compound  space group  case  method  result
AlBr2I  P-1, no. 2  at 2 GPa  r2SCAN+D3(BJ)  maximum first-shell bond length around iodine 2.464 Å; ΔV/V -17.55 %
YSeI  Pmmn, no. 59  -3% biaxial strain in the (001) plane  HSE06+D3  maximum first-shell bond length around iodine 3.011 Å; perpendicular strain ε⊥ along the (001) normal 4.174 %
CaK2IBr3  Cm, no. 8  +2% uniaxial strain along [010]  r2SCAN  maximum first-shell bond length around iodine 3.106 Å; average transverse strain -0.605 %
I  P2/c, no. 13  -2% biaxial strain in the (001) plane  rVV10  maximum first-shell bond length around iodine 3.006 Å; perpendicular strain ε⊥ along the (001) normal 2.752 %
GaBrI2  C2/m  at 4.5 GPa  HSE06+D3  maximum first-shell bond length around iodine 2.463 Å; ΔV/V -27.71 %
MoOBr2I2  C2/m, no. 12  +0.75% biaxial strain in the (001) plane  r2SCAN+rVV10  maximum first-shell bond length around iodine 2.712 Å; perpendicular strain ε⊥ along the (001) normal -0.321 %
GeIBr2  C2/m, no. 12  at 8 GPa  HSE06+D3  maximum first-shell bond length around iodine 2.449 Å; ΔV/V -35.50 %
I8BrCl3  P1, no. 1  -  r2SCAN+D3(BJ)  maximum first-shell bond length around iodine 3.588 Å